bare molybdenum(110), C6H6 adsorbed, 1.12 nm² cell, gas at 10 Pa
functional: transition-state theory on rev-vdW-DF2//r2SCAN+rVV10
remark: this method missed its lab check on desorption
lg θ<sub>eq</sub> for molecular adsorption at 250 °C, with no reactions considered: 0.0

dehydrated amorphous SiO<sub>2</sub> with 1.4 free OH groups per nm² and strained, exposed Si atoms, SiCl4 adsorbed, 1.45 nm² cell, gas at 10 Pa
functional: transition-state theory on optB88-vdW//r2SCAN+rVV10
remark: not checked against measurements; one patch of a glass that a learned potential made; the slab has a lower form
lg θ<sub>eq</sub> for molecular adsorption at 250 °C, with no reactions considered: -5.7

hydroxyl-covered (-111) face of monoclinic-phase HfO<sub>2</sub> with 2.3 singly coordinated and 2.3 bridging OH species per nm², HfCl4 adsorbed, 1.31 nm² cell, gas at 10 Pa
functional: transition-state theory on optB88-vdW//r2SCAN+rVV10
remark: not checked against measurements
lg θ<sub>eq</sub> for molecular adsorption at 250 °C, with no reactions considered: 0.0

bare Ge(100), with buckled dimers (p(2×2)), Ge2H6 adsorbed, 1.28 nm² cell, gas at 10 Pa
functional: transition-state theory on HSE06-D3(BJ)//r2SCAN+rVV10
remark: not checked against measurements
lg θ<sub>eq</sub> for molecular adsorption at 250 °C, with no reactions considered: -4.8

bare tungsten(110), MoCl5 adsorbed on a full inhibitor layer of methanethiol (bound by MeSH → CH3S* + ½ H2; 8.1 per nm²), 1.48 nm² cell, gas at 10 Pa
functional: transition-state theory on optB88-vdW//r2SCAN+rVV10
remark: not checked against measurements; each molecule is taken to wait as the bound ion; the adsorbed precursor is ionized, so this holds only at about one per cell; with estimated vibrations
lg θ<sub>eq</sub> for molecular adsorption at 400 °C, with no reactions considered: 0.0

bare ruthenium(0001), MoCl5 adsorbed on a full inhibitor layer of bis(dimethylamino)dimethylsilane (bound by SiMe2(NMe2)2 → SiC6H17N2* + ½ H2; 1.9 per nm²), less one molecule per cell,, 1.57 nm² cell, gas at 10 Pa
functional: transition-state theory on optB88-vdW//r2SCAN+rVV10
remark: not checked against measurements; with estimated vibrations
lg θ<sub>eq</sub> for molecular adsorption at 400 °C, with no reactions considered: 0.0

bare C54-TiSi2(001), tetrakis(dimethylamido)hafnium adsorbed on a full inhibitor layer of 3-hexyne (bound by hexyne → C6H9* + H*; 2.6 per nm²), 1.57 nm² cell, gas at 10 Pa
functional: transition-state theory on r2SCAN+rVV10
remark: not checked against measurements; the slab has a lower form; with estimated vibrations
lg θ<sub>eq</sub> for molecular adsorption at 250 °C, with no reactions considered: -9.6

clean (100)-oriented TiN surface, MoCl5 adsorbed on a full inhibitor layer of benzotriazole (bound by benzotriazole → C6H4N3* + ½ H2; 5.0 per nm²), less one molecule per cell,, 1.78 nm² cell, gas at 10 Pa
functional: transition-state theory on r2SCAN+rVV10
remark: not checked against measurements; it binds more strongly between the inhibitors; its electronic state is in doubt; the adsorbed precursor is ionized, so this holds only at about one per cell; with estimated vibrations
lg θ<sub>eq</sub> for molecular adsorption at 400 °C, with no reactions considered: -5.1

clean (110)-oriented NiAl surface, HfCl4 adsorbed on a full inhibitor layer of aniline (bound by aniline → C6H6N* + ½ H2; 4.3 per nm²), 0.92 nm² cell, gas at 10 Pa
functional: transition-state theory on rev-vdW-DF2//r2SCAN+rVV10
remark: not checked against measurements; with estimated vibrations
lg θ<sub>eq</sub> for molecular adsorption at 250 °C, with no reactions considered: -10.5

hydroxylated monoclinic ZrO2(-111), with 4.5 bridging OH per nm², dicarbonyl(methylcyclopentadienyl)(nitrosyl)molybdenum adsorbed, 1.33 nm² cell, gas at 10 Pa
functional: transition-state theory on HSE06-D3(BJ)//r2SCAN+rVV10
remark: not checked against measurements
lg θ<sub>eq</sub> for molecular adsorption at 250 °C, with no reactions considered: -4.1

amorphous Al<sub>2</sub>O<sub>3</sub> surface bearing 7.2 OH groups per nm², MoO2Cl2 adsorbed on a full inhibitor layer of hexamethyldisilazane (bound by SiMe3(NHSiMe3) + H* → SiC3H9* + SiC3H11N; 2.7 per nm²), 1.11 nm² cell, gas at 10 Pa
functional: transition-state theory on ωB97M-V//r2SCAN+rVV10
remark: not checked against measurements; one patch of a glass that a learned potential made; the slab has a lower form; with estimated vibrations
lg θ<sub>eq</sub> for molecular adsorption at 400 °C, with no reactions considered: -9.6

amorphous Si3N4 with 4.3 NH2 and 4.3 NH per nm², (cyclopentadienyl)tris(dimethylamido)hafnium adsorbed on a full inhibitor layer of trichloro(propyl)silane (bound by Si(nPr)Cl3 + H* → SiC3H7Cl2* + HCl; 2.6 per nm²), less one molecule per cell,, 1.16 nm² cell, gas at 10 Pa
functional: transition-state theory on rev-vdW-DF2//r2SCAN+rVV10
remark: not checked against measurements; one patch of a glass that a learned potential made; the slab has a lower form; with estimated vibrations
lg θ<sub>eq</sub> for molecular adsorption at 250 °C, with no reactions considered: -9.7